formula, space group, method, result
YPdAg, Cmcm, DFT-r2SCAN, real part of the dielectric function at 633 nm -6.3; imaginary part of the dielectric constant at a wavelength of 633 nm 9.5
Ag₂Zn₂Ga, C2/c, DFT-r2SCAN, plasma frequency 7.41 eV; Fermi velocity vF (rms) 12.2 ×10⁵ m/s; ρλ 11.5 ×10⁻¹⁶ Ω m²; minimum plasma frequency 7.17 eV; largest principal plasma frequency 7.76 eV; resistivity–mean free path product along the best axis 10.7 ×10⁻¹⁶ Ω m²
MnInCrO₄, Imma, r²SCAN+U, ΘCW -83 K
Sc₂CoAl₄Si₂, I4/mmm, DFT-r2SCAN, interband ε2 at 0.5 eV 24; interband ε2 at 0.75 eV 26; interband ε2 at 1 eV 22; interband ε2 at 1.25 eV 24; interband ε2 at 1.5 eV 21; interband ε2 at 2 eV 17
Ba₂NpTiO₆, Fm3̄m, r²SCAN+U, E_f -3.4 eV/atom
Fe₅B₂, Cmmm, DFT-r2SCAN, average volume per atom 10 Å3/atom
ordered Hf₀.₅Ti₀.₅CoIrGa, P4̄m2, r²SCAN with spin–orbit coupling, MAE per unit volume -1.40 MJ/m³; magnetic anisotropy energy (MAE) -0.50 meV per magnetic atom
YScAu4, P4/mmm, DFT-r2SCAN, compression modulus 119 GPa
Ag₁₄AuTe, Amm2, DFT-r2SCAN, mean Bader charge on silver atoms 0.03 e; mean Bader charge on gold atoms -0.39 e; mean Bader charge on tellurium atoms -0.01 e
Sr₃Ir₂Zn₃, Cmcm, DFT-r2SCAN, plasma frequency 2.73 eV; Fermi velocity vF (rms) 4.73 ×10⁵ m/s; ρλ 34.3 ×10⁻¹⁶ Ω m²; minimum plasma frequency 2.07 eV; largest principal plasma frequency 3.27 eV; resistivity–mean free path product along the best axis 28.3 ×10⁻¹⁶ Ω m²
C₁₃H₁₅O₄P, P2₁, r²SCAN+rVV10, mean Bader charge on carbon atoms 0.00 e; mean Bader charge on hydrogen atoms 0.14 e; mean Bader charge on phosphorus atoms 3.61 e; mean Bader charge on oxygen atoms -1.41 e
C₃H₈N₁₀O, P1̄, r²SCAN+rVV10, E_f -0.1 eV/atom